Computed values

diffusion of the interstitial C along the Σ11 (113)[1-10] symmetric tilt grain boundary in L12 Al3Sc by GGA-PBEsol (remark: not checked against measurements) -> segregation energy from the same defect in bulk Al3Sc (negative if bound) -0.41 eV